Mg1 Pb4 S1 Se2 Te2 (space group I4mm, #107) was studied in PBEsol, where its Pb4MgS3Se2–Pb4MgTe3Se2 mixing energy (I4mm endmembers as reference) equals 32.57 meV/atom.
Within r2SCANh, Mg2 Pb8 S1 Se4 Te5 (space group Amm2, #38) (remark: doubtful: it includes the strain energy of another functional's geometry) is found to have a Pb4MgS3Se2–Pb4MgTe3Se2 mixing energy (I4mm endmembers as reference) of 19.29 meV/atom.